{"formula": "Al(N(CH3)2)2(CH3) adsorbed on Al-terminated Al3Ti(110)", "xc": "rev-vdW-DF2", "remark": "this method missed its lab check", "adsorption energy (negative if bound) [eV]": -2.61, "formation energy (against Al(s), CH4(g), NH3(g) and H2(g)) [eV]": 1.29}
{"formula": "one Mo adatom on Stone-Wales-defective free-standing graphene", "case": "where it lands", "xc": "r2SCAN+rVV10", "remark": "this method missed its lab check", "distance from the sheet's mid-plane [Å]": 1.32}
{"formula": "gas-phase silylation Pt(MeCp)(CH3)3 + SiH4 → Pt(SiH3)(CH3)3 + MeCpH", "case": "MeCpH: 1-methylcyclopentadiene", "xc": "ωB97M-V//ωB97X-D3(BJ)", "Eckart tunneling factor at the highest transition state (100 °C)": 2.3, "Eckart tunneling factor at the highest transition state (200 °C)": 1.7, "Eckart tunneling factor at the highest transition state (300 °C)": 1.4, "Eckart tunneling factor at the highest transition state (400 °C)": 1.3}
{"formula": "the gas-phase dissociative ionization e⁻ + SnH3(NHMe) → SnH2(NHMe)⁺ + H + 2 e⁻", "xc": "CCSD(T)//ωB97X-D3(BJ)", "remark": "not checked against measurements", "thermochemical threshold energy at 0 K [eV]": 9.77}
{"formula": "thermal ALD of Ni2Si on Ni-terminated δ-Ni2Si(100) (axes b < a < c) from Ni(CH2CHCH2)2, then Si2Cl6, then H2", "case": "doses: 10 Pa for 2 s then 100 Pa for 10 s then 100 Pa for 10 s, with 5 s purges", "xc": "a mean-field microkinetic model on rev-vdW-DF2 (worse than guessing on published processes)", "remark": "this model missed its lab check; growth from the precursor alone may be false; the precursor already loosens a ligand as it lands; the model has no sink for the precursor's carbon, so any that stays limits growth; unlimited, CVD-like growth from an endless supply of gas, off the film's composition, with solid C favoured", "net Ni growth per cycle (200 °C) [atoms/nm²]": 10, "net Si growth per cycle (200 °C) [atoms/nm²]": 0.72, "net Ni growth per cycle (300 °C) [atoms/nm²]": 660, "net Si growth per cycle (300 °C) [atoms/nm²]": 2.0, "net Ni growth per cycle (400 °C) [atoms/nm²]": 170000, "net Si growth per cycle (400 °C) [atoms/nm²]": 2.2}
{"formula": "N in place of one Ta atom 0.6 Å below the N-terminated ε-TaN(10-11) surface", "case": "N relaxes off the site", "xc": "rev-vdW-DF2", "remark": "this method missed its lab check on pure metals; metastable, as the impurity lies over 1 eV lower away from the site", "substitution energy (N taken from gaseous NH3 minus 3/2 H2, Ta returned to solid Ta) [eV]": 2.99}
{"formula": "β-Si3N4(0001) with 6.0 Si-H and 6.0 NH per nm²", "case": "reaction N-H* + SiMe3(NMe2) → N-SiMe3* + HNMe2 (SiMe3(NMe2) = (dimethylamino)trimethylsilane), 1.50 nm² cell, gas at 10 Pa", "xc": "transition-state theory on optB88-vdW//r2SCAN+rVV10", "remark": "r2SCAN+rVV10 missed its lab check on sticking probabilities", "log10 of the net rate per site in s⁻¹, ignoring competing reactions (150 °C)": -23.5, "log10 of the net rate per site in s⁻¹, ignoring competing reactions (250 °C)": -19.9, "log10 of the net rate per site in s⁻¹, ignoring competing reactions (350 °C)": -17.5, "log10 of the net rate per site in s⁻¹, ignoring competing reactions (450 °C)": -15.7}
{"formula": "amorphous GaZnO_x (Ga/Zn = 2/1)", "case": "Ga atom (bonded to 4 O; 3.31 Å from the defect) at an O vacancy holding one H (charge +1; as H on metal; the missing O was bonded to 2 Ga and 1 Zn; nearest metals Ga at 1.8 Å, Zn at 2.2 Å, Ga at 2.8 Å, Ga at 3.1 Å and Ga at 3.3 Å)", "xc": "r2SCAN meta-GGA", "remark": "not checked against measurements; a learned potential made the glass; without the cell's charged background, about 0.2 eV higher per unit of positive charge; with the core hole its sign may differ", "initial-state Ga 1s binding-energy shift (relative to its element's mean in the defect-free film) [eV]": 0.32, "initial-state Ga 1s binding-energy shift (relative to the same atom without the defect) [eV]": -0.25}
{"formula": "silicon (100) surface, initially bare with p(2×2) buckled dimers, with 13.5 × 10¹⁴ H atoms/cm² adsorbed", "case": "reaction H(g) → H(surface), 1.18 nm² cell", "xc": "r2SCAN+rVV10", "remark": "this method missed its lab check on metals; a rebuilt layer, which a real surface needn't reach", "mean reaction energy (from zero up to this coverage) [eV]": -2.89}
{"formula": "an O vacancy near the interface of amorphous HfO2 on amorphous InGa3Zn2O8", "case": "5.0 Å into the amorphous InGa3Zn2O8 from interface 1, at a site bonded to 2 Ga + 1 Zn", "xc": "r2SCAN meta-GGA", "remark": "one site in one model; one charge is only metastable; the glass itself may hold the carrier; includes a wider rearrangement of the stack; a lower structure may be missing; the same calculation in HSE06 missed its lab check", "transition level above valence band of amorphous InGa3Zn2O8 (+2/0) [eV]": 2.59}
{"formula": "Pb solute at the Σ9(221)[1-10] STGB in fcc Au", "case": "one solute atom per 0.77 nm²", "xc": "r2SCAN meta-GGA", "remark": "not checked against measurements", "free-surface segregation energy from a substitutional site in bulk Au (negative if bound) (solute left where the cleavage finds it) [eV]": -1.23}
{"formula": "Si22C22O33H66 supercell representing low-k OSG (SiCOH) with one terminal methyl per Si", "case": "reaction Si-CH3 + H2O → Si-OH + CH4 of one molecule with one Si-CH3 bond, at one 1.84 Å bond picked as typical, with the attacked Si bonded to 3 O and 1 C, and the leaving C to 3 H and 1 Si at angles of 111°, 111° and 111° to the bond, before the molecule comes", "xc": "r2SCAN+rVV10", "remark": "the glass is a bond-switching model", "Bader charge of the attacked Si [e]": 3.16, "Bader charge of the leaving C [e]": -0.76}
{"formula": "amorphous oxide with a metal composition of In:Ga:Zn = 4:2:3", "case": "O atom (bonded to 3 In; 3.10 Å from the defect) at an O vacancy holding two H (charge 0; as two H on metals; the missing O was bonded to 3 In; nearest metals In at 1.9 Å, In at 2.2 Å, In at 2.3 Å, Zn at 2.9 Å and Zn at 3.2 Å)", "xc": "r2SCAN meta-GGA", "remark": "not checked against measurements; a learned potential made the glass; with the core hole its sign may differ", "initial-state O 1s binding-energy shift (relative to its element's mean in the defect-free film) [eV]": -0.42, "initial-state O 1s binding-energy shift (relative to the same atom without the defect) [eV]": 0.06}
{"formula": "hydrogen-terminated 4H-SiC(0001) with one Si-H bond per top-layer Si atom", "case": "etch step (*C)3SiH + H2O(g) → (*C)3Si(OH) + H2(g) (H2O replacing H), 0.98 nm² cell", "xc": "r2SCAN+rVV10", "remark": "on the hexagonally stacked one of this polytype's two terraces", "length of the new Si-O bond in the product [Å]": 1.65}
{"formula": "H interstitial in 1:1:2 (In:Ga:Zn) amorphous In-Ga-Zn oxide", "case": "162-atom sample no. 8, Fermi level at the conduction band minimum, against ½H2", "xc": "HSE06 hybrid DFT", "remark": "a learned potential made the glass; the activation energy is too high, to judge by measurements", "lowest formation energy plus long-range migration barrier (charge +1) [eV]": 0.27}
{"formula": "an isolated pair of neutral N and K atoms", "case": "lowest electronic state found, spin-unrestricted", "xc": "scalar-relativistic PBE0", "remark": "unlike r2SCAN's", "net number of unpaired spins (0.2 Å apart)": 0.00, "net number of unpaired spins (0.25 Å apart)": 0.00, "net number of unpaired spins (0.3 Å apart)": 0.00}
{"formula": "amorphous InZnO_x (In/Zn = 1/2)", "case": "O atom (bonded to 3 In and 1 Zn; 3.23 Å from the defect) at an O vacancy (charge 0; the missing O was bonded to 2 In and 2 Zn; nearest metals Zn at 1.7 Å, In at 1.8 Å, In at 2.1 Å, Zn at 2.9 Å and Zn at 3.5 Å)", "xc": "LAK on r2SCAN geometries", "remark": "such values missed their lab check; a learned potential made the glass; it may ionize in a larger cell; the sign means little, as η is near 1", "quadrupole coupling C_Q of ¹⁷O [MHz]": 2.32}
{"formula": "zinc-blende aluminum arsenide", "sg": "F-43m, no. 216", "case": "point defect Zn(i), charge +2, no free-carrier scattering, 1e20 defects/cm³", "xc": "HSE06 (partly with r2SCAN force constants) + T-matrix and Boltzmann transport", "remark": "the same calculation in r2SCAN missed its lab check on dopants that give free carriers; the defect's scattering is probably a little low", "reduction of the lattice thermal conductivity at 300 K [%]": 62, "added thermal resistivity at 300 K [m K/kW]": 16}
{"formula": "C dangling bond (backed by three Si, a C adatom over a second-layer C) near the interface of SiO2 on the polar faces of 4H-SiC (model 2)", "case": "0.4 Å into the amorphous SiO2 from interface 1, the Si face, (0001), of 4H-SiC against SiO2", "xc": "TASK", "remark": "one site in one model; one charge is only metastable; the same calculation in HSE06 missed its lab check", "transition level above valence band of 4H-SiC (0/-1) [eV]": 3.04}
{"formula": "O-doped wurtzite Al0.75Sc0.25N with O on 6.25% of anion sites and charge-compensating vacancies on 2.08% of cation sites", "case": "(0001) film at -2% biaxial strain, one quasi-random Al35Sc12N45O3 cell", "xc": "DFT-LDA", "remark": "not checked against measurements", "lattice constant a [Å]": 3.139, "lattice constant c [Å]": 5.047}
{"formula": "the reaction AlH3(N(CH3)3)* → AlH2(N(CH3)3)* + H* on Al-terminated RuAl(100) precovered with 14.9 Al per nm²", "case": "1.07 nm² cell", "xc": "r2SCAN+rVV10//rev-vdW-DF2", "remark": "the same calculation in rev-vdW-DF2 missed its lab check on clean surfaces' barriers; a bond is so stretched that an adsorbate may be little more than its pieces; an adsorbed state may be short-lived; the layer is metastable; the top lies below the separated reactants or products", "activation barrier from the adsorbed reactant [eV]": -0.03}
{"formula": "amorphous InZnO_x (In/Zn = 5/1)", "case": "In atom (bonded to 5 O at 2.04 to 2.32 Å), defect-free, quenched sample 2", "xc": "r2SCAN with semicore states", "remark": "such values missed their lab check, which had only other elements; a learned potential made the glass", "quadrupole coupling C_Q of ¹¹⁵In [MHz]": 187}
{"formula": "elementary step cyclo-CH(O)CHCHCHCH* → (Cp)* + O* over Mo(110)", "xc": "rev-vdW-DF2", "O-C distance in the transition state (breaking bond) [Å]": 1.68, "magnitude of the transition state's imaginary frequency (rigid slab) [cm-1]": 318, "net Bader charge on the adsorbate in the transition state [e]": -1.63, "zero-point correction to the forward barrier [eV]": -0.06}
{"formula": "AlN(10-10) with one NH2 on each surface Al atom and one H on each surface N atom", "case": "C atom (in C4H10AlO; bonded to H, O and 2 C) of the adsorbed product of the step N-H* + AlMe2(OiPr) → N-AlMe(OiPr)* + CH4, coverage 1.08 per nm²", "xc": "r2SCAN on r2SCAN+rVV10 geometries", "remark": "the product may have lower forms", "Bader charge of C (ground state) [e]": 0.58, "Bader charge of C (with the core hole, counting its charge) [e]": -0.53, "adsorbate's gain of Bader electrons with the core hole (which overstates the charge transfer)": 0.11}